Computed values

We ran PBE0-D3(BJ)/SMD//B3LYP-D4 on the attack of HF2⁻, accompanied by NH4⁺, that cleaves the Si–O bond of Si(OSiH3)2F-OSiH3 (a molecular model of SiO2) in water (associative mechanism, 3 additional explicit waters, preformed etchant complex at 1 mol/L) (remark: this method missed its lab check; the change with temperature is unreliable) and found that its common logarithm of the transition-state theory (TST) rate per bond per second with 1 molar pre-associated etchant at 80 °C is 2.2.

When a Cl atom (bonded to Hf, and to Al of the surface; one of 2 alike) of intact adsorbed HfCl4 on AlN(0001), with three F for every four top Al atoms (coverage 1.00 per nm²) is calculated with r2SCAN+rVV10 (remark: the slab has an unscreened polarization field; a bond of the surface opens), the internuclear distance of the chlorine-hafnium bond is 2.58 Å, the length of the Cl-Al bond to the substrate is 2.30 Å and the vertical position with respect to the top non-H surface atom prior to adsorption is 0.6 Å.

We ran TASK on r2SCAN geometries on 3C-SiC (F-43m) with In on 6.25% of the Si sites (3.0×10²¹ cm⁻³) (periodic array of neutral dopants, at the undoped r2SCAN lattice, no spin-orbit coupling) (remark: the same calculation in HSE06 missed its lab check) and found that its theoretical bandgap shift of the undoped host with the same number of holes and a uniform compensating background is 0.082 eV, its hole optical mass in the jellium-doped pure host at equal carrier density is 0.704 mₑ and its unscreened intraband plasma energy ħω_p of the undoped host cell charged with an equal number of holes in jellium is 2.43 eV.

We ran PBE0-D3(BJ)//ωB97X-D3(BJ) on the gas-phase dissociative ionization e⁻ + SiF3(SH) → SiF3 + SH⁺ + 2 e⁻ (remark: not checked against measurements) and found that its 0 K thermochemical limit for the reaction is 14.38 eV.

When 1-hexyne adsorbed on bare Ru(0001) (1.01 nm² cell) is calculated with optB88-vdW//r2SCAN+rVV10 (remark: not checked against measurements), the adsorption energy for molecular (undissociated) adsorption, negative if favorable is -3.19 eV.

We ran CCSD(T)//PBE0-D3(BJ) on the gas-phase reaction MoH(NMe2)3 → Mo(NMe2)2 + HNMe2 (remark: not checked against measurements; a ground state's spin is unsure) and found that its ΔH_298K for the reaction is 174.8 kJ/mol.

We ran rev-vdW-DF2 on Sn in place of one Si atom 1.9 Å below the Si-terminated TaSi2(10-12) surface and found that its h_Sn above the clean-surface top atomic plane is -1.80 Å, its shift of Sn from its lattice site is 0.10 Å, its nearest-neighbor Sn–Si distance is 2.66 Å, its nearest-neighbor Sn–Ta distance is 2.68 Å, its Sn Bader charge is -0.19 e and its maximum host-atom displacement is 0.41 Å.

When the F(C) defect in carbon (C) in Fd-3m, #227 (in the q = +1 charge state) is calculated with DFT-HSE06 (remark: from a small supercell, whose images affect the defect strongly), the F self-force constant along the softest principal axis is 9.3 eV/Å², the F self-force constant in the principal direction of intermediate stiffness is 9.3 eV/Å² and the on-site IFC of F (stiffest axis) is 18.7 eV/Å².

We ran optB88-vdW//rev-vdW-DF2 on niobium tetrabromide (NbBr4) in C2/m, #12 (remark: not checked against measurements) and found that its Gibbs energy of formation, harmonic approximation, 200 °C, Br2 pressure 1 bar, from solid Nb is -0.915 eV/atom, its Gibbs energy of formation, harmonic approximation, 300 °C, Br2 pressure 1 bar, from solid Nb is -0.851 eV/atom and its Gibbs energy of formation, harmonic approximation, 400 °C, Br2 pressure 1 bar, from solid Nb is -0.788 eV/atom.

We ran rev-vdW-DF2 on r2SCAN+rVV10 geometries on the reaction Si-O + HF → Si-F + H-O of one molecule with one Si-O bond in amorphous SiO2 of low density (at one 1.61 Å bond picked for a low transition state, with the attacked Si bonded to 4 O, and the leaving O to 2 Si at an angle of 125° to the bond) (remark: the same calculation in r2SCAN+rVV10 missed its lab check on reaction energies; the glass is a bond-switching model) and found that its ΔEr with respect to the isolated gas molecule and the empty glass host (exothermic if < 0) is -0.31 eV.

When the decomposition of surface-bound SiH3 to surface-bound SiH2 and hydrogen adatom on Mo(321) is calculated with RPBE//rev-vdW-DF2, the energy barrier for the surface reaction from the adsorbed initial state is 0.09 eV.

We ran DFT-r2SCAN on a Ga atom (bonded to 4 O; 3.77 Å from the defect) at interstitial H (charge +1; as a hydroxyl; nearest metals Zn at 2.3 Å, Zn at 2.3 Å, In at 2.6 Å, In at 2.9 Å and In at 3.0 Å) in a-In–Ga–Zn–O with cation ratio In:Ga:Zn = 3:1:2 (remark: such values missed their lab check; a learned potential made the glass; the sign means little, as η is near 1) and found that its NQCC C_Q for Ga-71 is 14.0 MHz and its EFG tensor asymmetry is 0.92.

When a nearest-neighbor In(Hf)–Va(O) pair in m-hafnium oxide (O sublattice position coordinated by 3 Hf atoms, mean separation 2.08 Å, total spin magnetization 1 μB (charge state +2), 0 μB (charge state +1)) is calculated with DFT-HSE06 (remark: the host also self-traps holes; such energies were too low in their lab check), the vertical photoionization energy for hole emission from charge state +2 is 1.60 eV.

We ran DFT-HSE06 on Li2PtGa in F-43m (r2SCAN structure) and found that its ρλ at constant λ is 8.50 ×10⁻¹⁶ Ω m².

When a surface Ru atom (bonded to H, 6 Al and 4 Ru; level with the adsorbate-free surface's top heavy atom; one of 2 alike) beside intact adsorbed Zr(NMe2)4 on clean RuAl(110) (coverage 1.00 × 10¹⁴ cm⁻²) is calculated with RPBE ΔSCF on r2SCAN+rVV10 geometries (remark: its lab check passed, but had no case like this; its calibration, in a metal, may not carry over), the EB(Ru 3d5/2) (EF = 0, calibrated to one experimental line) is 278.58 eV.

We ran DFT-r2SCAN on C substituting for O in amorphous Al2O3 sandwiched between Ru(0001) electrodes (1.3 Å from the outermost atomic plane of the electrode at interface 1, coordinated by 2 Al and 1 Ru, 10.5×10¹³ cm⁻²) (remark: one site in one model; the defect moves or rebonds away from this site; only its sign was checked against measurements) and found that its Δφbn (positive if EWF rises) is -0.13 eV.

When gaseous 1,2,4,5-C6H2F4 (name: 1,2,4,5-tetrafluorobenzene) is calculated with B2GP-PLYP-D3(BJ)//ωB97X-D3(BJ) (remark: not checked against measurements; the ion is at best metastable), the vertical photodetachment energy of the anion is 0.24 eV.

We ran LAK + Boltzmann transport with a constant mean free path on alpha-ThSi2-type lanthanum digermanide (after r2SCAN structural relaxation) (remark: the same calculation in r2SCAN missed its lab check) and found that its low-field Hall coefficient R0 for H ∥ a at T = 295 K is -2.50 ×10⁻¹⁰ m³/C, its low-field ordinary Hall coefficient RH at 295 K for B ∥ c is -10.9 ×10⁻¹⁰ m³/C and its directionally averaged low-field Hall coefficient R0 at T = 295 K is -5.32 ×10⁻¹⁰ m³/C.

When gaseous WI2 (name: tungsten diiodide) is calculated with ωB97X-D3(BJ), the harmonic frequency ω_1 (of 3 modes, lowest first) is 31 cm⁻¹, the harmonic frequency ω_2 (of 3 modes, lowest first) is 196 cm⁻¹ and the harmonic frequency ω_3 (of 3 modes, lowest first) is 248 cm⁻¹.

We ran BEEF-vdW on rescaled rev-vdW-DF2 geometries on the (111) face of copper with one arsenic atom incorporated substitutionally in its first atomic layer (remark: the same calculation in rev-vdW-DF2 missed its lab check on pure metals) and found that its As-on-Cu defect formation energy E_f (chemical potentials: gas-phase AsH3 − 3/2 H2 for As, elemental solid for Cu) is -1.38 eV and its impurity segregation energy, E(this site) − E(same site type 4.1 Å deep) is -0.94 eV.

We ran HSE06 ΔSCF on r2SCAN+rVV10 geometries on a C atom (in C6H18N3Sn; bonded to 3 H and N; one of 6 alike) of the adsorbed product of the step N-H* + Sn(NMe2)4 → N-Sn(NMe2)3* + HNMe2 on β-Si3N4 (0001) with surface densities of 6.0 nm⁻² for NH2 and 6.0 nm⁻² for NH (coverage 0.67 × 10¹⁴ cm⁻²) (remark: not checked against measurements; the product may have lower forms) and found that its C 1s core-level shift relative to C bonded to 3 H and N in gas-phase Sn(NMe2)4 is -0.94 eV.

We ran r2SCAN-D4//ωB97X-D3(BJ) on the gas-phase ion-pair formation e⁻ + GeMe3(NH2) → GeMe3⁺ + NH2⁻ + e⁻ (remark: not checked against measurements) and found that its 0 K thermochemical limit for the reaction is 9.38 eV.

We ran rev-vdW-DF2 on AlH2(EtCp) adsorbed on Al/Ni-terminated NiAl(110) (remark: this method missed its lab check; some starts fell apart, so it may be short-lived) and found that its surface binding energy of the adsorbate, Eb (negative if bound) is -2.26 eV and its formation energy (reference species: Al(s), CH4(g), H2(g)) is 5.46 eV.

We ran DFT-r2SCAN on a Zn atom (with a share of the trapped electrons; neighbours O at 1.92, 1.93 and 2.37 Å; nearest metal Ga at 2.41 Å; 1.9 Å from the defect) at an O vacancy (charge 0; the missing O was bonded to 2 Ga and 1 Zn; nearest metals Ga at 1.7 Å, Ga at 1.8 Å, Zn at 1.9 Å, Zn at 2.9 Å and Zn at 3.6 Å) in low-density amorphous InGaZnO4 (5.24 g/cm³) (remark: not checked against measurements; a learned potential made the glass; with the core hole its sign may differ) and found that its Zn 1s XPS binding energy shift (initial-state approximation) referenced to the mean of all Zn sites in the defect-free film is 0.43 eV and its Zn 1s binding energy shift without final-state effects, relative to the same atom in the absence of the defect is 0.56 eV.